According to r2SCAN+rVV10//rev-vdW-DF2, solid Cu2(C9H19N2O)2 (C9H19N2O has SMILES CCOC(=NC(C)C)[N-]C(C)C) (molecular crystal, space group P21/c, 2 formula units per primitive cell) (remark: the same calculation in rev-vdW-DF2 missed its lab check on differences between like compounds; melting and decomposition are ignored; a very soft mode may overstate the entropy and pressure) has a log10 VP (Pa, 25 °C) of -6.9, a log10 VP (Pa, 100 °C) of -1.4, a log10 VP (Pa, 150 °C) of 1.2, a log10 VP (Pa, 200 °C) of 3.2 and a T_sub at a vapor pressure of 1 Torr of 445 K. According to rev-vdW-DF2, the solid phase of Al₂(NiPr₂)₂H₄ (molecular crystal, space group C2/c, 2 formula units per primitive cell) (remark: this method missed its lab check on differences between like compounds; melting and decomposition are ignored; this method overstates metal-organics' vapor pressures, on average over tenfold; a very soft mode may overstate the entropy and pressure; this functional's sublimation energies depend on the pseudopotentials) has a log10 VP (Pa, 25 °C) of -4.7, a log10 VP (Pa, 125 °C) of 0.6, a log10 VP (Pa, 175 °C) of 2.3, a log10 VP (Pa, 225 °C) of 3.7 and a T_sub at a vapor pressure of 1 Torr of 443 K. According to r2SCAN-D4//rev-vdW-DF2, solid Zr(C7H7)(C5H5) (C7H7 has SMILES C1=CC=C[CH-]C=C1) (molecular crystal, space group Pnma, 4 formula units per primitive cell) (remark: the same calculation in rev-vdW-DF2 missed its lab check on differences between like compounds; melting and decomposition are ignored; this method overstates metal-organics' vapor pressures, on average over tenfold; a very soft mode may overstate the entropy and pressure) has a log10 VP (Pa, 25 °C) of -0.5, a log10 VP (Pa, 75 °C) of 1.7, a log10 VP (Pa, 125 °C) of 3.4, a log10 VP (Pa, 175 °C) of 4.7 and a T_sub at a vapor pressure of 1 Torr of 359 K. According to rev-vdW-DF2, solid Ir(C6H10)(C5H5) (C6H10 has SMILES C=C(C)C(=C)C) (molecular crystal, space group P21/c, 4 formula units per primitive cell, hypothetical packing copied from the Co analogue) (remark: this method missed its lab check on differences between like compounds; melting and decomposition are ignored; this method overstates metal-organics' vapor pressures, on average over tenfold; this functional's sublimation energies depend on the pseudopotentials) has a log10 VP (Pa, 25 °C) of 0.2, a log10 VP (Pa, 75 °C) of 2.4, a log10 VP (Pa, 125 °C) of 4.0 and a T_sub at a vapor pressure of 1 Torr of 340 K. At the PBE0-D4//rev-vdW-DF2 level, the solid phase of SiF₄ (molecular crystal, space group I-43m, 1 formula unit per primitive cell, hypothetical packing copied from the Ge analogue) (remark: the same calculation in rev-vdW-DF2 missed its lab check on differences between like compounds; melting and decomposition are ignored) shows a log10 VP (Pa, -175 °C) of -6.7, a log10 VP (Pa, -125 °C) of -0.1, a log10 VP (Pa, -75 °C) of 3.1, a log10 VP (Pa, 25 °C) of 6.2 and a T_sub at a vapor pressure of 1 Torr of 179 K. According to r2SCAN-D4//rev-vdW-DF2, solid Cu(C4H2Cl6N3)2 (C4H2Cl6N3 has SMILES N=C(N=C([NH-])C(Cl)(Cl)Cl)C(Cl)(Cl)Cl) (molecular crystal, space group P-1, 1 formula unit per primitive cell) (remark: the same calculation in rev-vdW-DF2 missed its lab check on differences between like compounds; melting and decomposition are ignored; this method overstates metal-organics' vapor pressures, on average over tenfold; a very soft mode may overstate the entropy and pressure) has a log10 VP (Pa, 25 °C) of -7.6, a log10 VP (Pa, 200 °C) of 2.3, a log10 VP (Pa, 250 °C) of 3.9, a log10 VP (Pa, 300 °C) of 5.2 and a T_sub at a vapor pressure of 1 Torr of 469 K. According to PBE0-D4//rev-vdW-DF2, solid Zn2(S2CNEt2)2(Et)2 (molecular crystal, space group P21/c, 2 formula units per primitive cell) (remark: the same calculation in rev-vdW-DF2 missed its lab check on differences between like compounds; melting and decomposition are ignored; this method overstates metal-organics' vapor pressures, on average over tenfold) has a log10 VP (Pa, 25 °C) of -2.6, a log10 VP (Pa, 100 °C) of 1.4, a log10 VP (Pa, 150 °C) of 3.3, a log10 VP (Pa, 200 °C) of 4.7 and a T_sub at a vapor pressure of 1 Torr of 391 K. At the r2SCAN+rVV10//rev-vdW-DF2 level, solid PbBr2 (chain structure, space group Pnma, 4 formula units per primitive cell) (remark: the same calculation in rev-vdW-DF2 missed its lab check on differences between like compounds; melting and decomposition are ignored; the crystal's vibrations may need more k-points) shows a log10 VP (Pa, 25 °C) of -17.8, a log10 VP (Pa, 425 °C) of 0.5, a log10 VP (Pa, 475 °C) of 1.4, a log10 VP (Pa, 525 °C) of 2.1 and a T_sub at a vapor pressure of 1 Torr of 798 K. At the r2SCAN-D4//rev-vdW-DF2 level, solid Mo(C4H6F3O)4O (C4H6F3O has SMILES CC(C)([O-])C(F)(F)F) (molecular crystal, space group P-1, hypothetical packing copied from the W analogue) (remark: the same calculation in rev-vdW-DF2 missed its lab check on differences between like compounds; melting and decomposition are ignored; this method overstates metal-organics' vapor pressures, on average over tenfold; a very soft mode may overstate the entropy and pressure) shows a log10 VP (Pa, 25 °C) of -1.4, a log10 VP (Pa, 75 °C) of 1.4, a log10 VP (Pa, 125 °C) of 3.4, a log10 VP (Pa, 175 °C) of 4.9 and a T_sub at a vapor pressure of 1 Torr of 365 K. At the PBE0-D4//rev-vdW-DF2 level, solid Ga(PMe3)ClH2 (molecular crystal, space group P21, 2 formula units per primitive cell) (remark: the same calculation in rev-vdW-DF2 missed its lab check on differences between like compounds; melting and decomposition are ignored; this method overstates metal-organics' vapor pressures, on average over tenfold) shows a log10 VP (Pa, 25 °C) of -1.3, a log10 VP (Pa, 75 °C) of 1.1, a log10 VP (Pa, 125 °C) of 2.8 and a T_sub at a vapor pressure of 1 Torr of 377 K. At the r2SCAN-D4//rev-vdW-DF2 level, solid Cu(C9H15N2)2 (C9H15N2 has SMILES CCN=C(C)C=C1CCC[N-]1) (molecular crystal, space group C2/c, 2 formula units per primitive cell) (remark: the same calculation in rev-vdW-DF2 missed its lab check on differences between like compounds; melting and decomposition are ignored; this method overstates metal-organics' vapor pressures, on average over tenfold) shows a log10 VP (Pa, 25 °C) of -3.1, a log10 VP (Pa, 125 °C) of 2.3, a log10 VP (Pa, 175 °C) of 4.1, a log10 VP (Pa, 225 °C) of 5.5 and a T_sub at a vapor pressure of 1 Torr of 394 K. According to PBE0-D4//rev-vdW-DF2, solid Fe(C6H5O)(C5H5) (C6H5O has SMILES [O-]C=C1C=CC=C1) (molecular crystal, space group P212121, 4 formula units per primitive cell) (remark: the same calculation in rev-vdW-DF2 missed its lab check on differences between like compounds; melting and decomposition are ignored; this method overstates metal-organics' vapor pressures, on average over tenfold) has a log10 VP (Pa, 25 °C) of 1.3, a log10 VP (Pa, 75 °C) of 3.4, a log10 VP (Pa, 125 °C) of 4.9 and a T_sub at a vapor pressure of 1 Torr of 316 K. According to PBE0-D4//rev-vdW-DF2, the solid phase of Mn₂(CO)₁₀ (molecular crystal, space group C2/c, 2 formula units per primitive cell) (remark: the same calculation in rev-vdW-DF2 missed its lab check on differences between like compounds; melting and decomposition are ignored; this method overstates metal-organics' vapor pressures, on average over tenfold) has a log10 VP (Pa, -50 °C) of -3.0, a log10 VP (Pa, 0 °C) of 0.6, a log10 VP (Pa, 25 °C) of 2.0, a log10 VP (Pa, 50 °C) of 3.1 and a T_sub at a vapor pressure of 1 Torr of 301 K. At the r2SCAN-D4//rev-vdW-DF2 level, solid Os3(CO)12 (molecular crystal, space group P21/c, 4 formula units per primitive cell) (remark: the same calculation in rev-vdW-DF2 missed its lab check on differences between like compounds; melting and decomposition are ignored; this method overstates metal-organics' vapor pressures, on average over tenfold) shows a log10 VP (Pa, 25 °C) of -2.3, a log10 VP (Pa, 75 °C) of 0.7, a log10 VP (Pa, 125 °C) of 3.0 and a T_sub at a vapor pressure of 1 Torr of 378 K. According to PBE0-D4//rev-vdW-DF2, solid B3N3H12 (SMILES [BH2-]1[NH2+][BH2-][NH2+][BH2-][NH2+]1) (molecular crystal, space group Pbcm, 4 formula units per primitive cell) (remark: the same calculation in rev-vdW-DF2 missed its lab check on differences between like compounds; melting and decomposition are ignored) has a log10 VP (Pa, 25 °C) of -4.7, a log10 VP (Pa, 175 °C) of 1.8, a log10 VP (Pa, 225 °C) of 3.1, a log10 VP (Pa, 275 °C) of 4.1 and a T_sub at a vapor pressure of 1 Torr of 460 K. At the r2SCAN+rVV10//rev-vdW-DF2 level, solid C6H16F4N2Si (SMILES C[N+]1(C)CC[N+](C)(C)[Si-2]1(F)(F)(F)F) (molecular crystal, space group P21, 2 formula units per primitive cell) (remark: the same calculation in rev-vdW-DF2 missed its lab check on differences between like compounds; melting and decomposition are ignored) shows a log10 VP (Pa, 25 °C) of -7.4, a log10 VP (Pa, 150 °C) of -0.7, a log10 VP (Pa, 200 °C) of 1.0, a log10 VP (Pa, 250 °C) of 2.3 and a T_sub at a vapor pressure of 1 Torr of 516 K. According to r2SCAN+rVV10//rev-vdW-DF2, solid C5H10Si (SMILES C#C[Si](C)(C)C) (molecular crystal, space group P21, 6 formula units per primitive cell) (remark: the same calculation in rev-vdW-DF2 missed its lab check on differences between like compounds; melting and decomposition are ignored) has a log10 VP (Pa, -100 °C) of -0.7, a log10 VP (Pa, -50 °C) of 2.6, a log10 VP (Pa, 0 °C) of 4.6, a log10 VP (Pa, 25 °C) of 5.4 and a T_sub at a vapor pressure of 1 Torr of 215 K. According to r2SCAN+rVV10//rev-vdW-DF2, solid Ni(C10H20N3S2)2 (C10H20N3S2 has SMILES CCN(CC)C(=S)N=C([S-])N(CC)CC) (molecular crystal, space group P-1, 2 formula units per primitive cell) (remark: the same calculation in rev-vdW-DF2 missed its lab check on differences between like compounds; melting and decomposition are ignored; a very soft mode may overstate the entropy and pressure) has a log10 VP (Pa, 25 °C) of -17.4, a log10 VP (Pa, 275 °C) of 0.2, a log10 VP (Pa, 325 °C) of 1.9, a log10 VP (Pa, 375 °C) of 3.4 and a T_sub at a vapor pressure of 1 Torr of 605 K. According to r2SCAN+rVV10//rev-vdW-DF2, solid Ti(C8H11)Br3 (C8H11 has SMILES Cc1cc[c-](C)c1C) (molecular crystal, space group P-1, 2 formula units per primitive cell) (remark: the same calculation in rev-vdW-DF2 missed its lab check on differences between like compounds; melting and decomposition are ignored) has a log10 VP (Pa, 25 °C) of -2.5, a log10 VP (Pa, 75 °C) of 0.1, a log10 VP (Pa, 125 °C) of 2.1, a log10 VP (Pa, 175 °C) of 3.5 and a T_sub at a vapor pressure of 1 Torr of 400 K. At the rev-vdW-DF2 level, solid Sn(C7H15N2O)2 (C7H15N2O has SMILES CN(C)C([O-])=NC(C)(C)C) (molecular crystal, space group P-1, 2 formula units per primitive cell) (remark: this method missed its lab check on differences between like compounds; melting and decomposition are ignored; this method overstates metal-organics' vapor pressures, on average over tenfold; this functional's sublimation energies depend on the pseudopotentials) shows a log10 VP (Pa, 25 °C) of -3.3, a log10 VP (Pa, 75 °C) of -0.3, a log10 VP (Pa, 125 °C) of 2.0, a log10 VP (Pa, 175 °C) of 3.7 and a T_sub at a vapor pressure of 1 Torr of 402 K.